{"formula": "perovskite-phase SrZrO3 with Ca occupying 2 of the Sr sites in 8 formula units", "case": "single SQS, zero stress, space group P21/m, pseudocubic axes a ≤ b ≤ c", "xc": "DFT-LDA", "remark": "the same calculation in PBEsol on the r2SCAN+rVV10 structure missed its lab check", "optical permittivity along a": 4.64, "optical permittivity along b": 4.67, "optical permittivity along c": 4.71}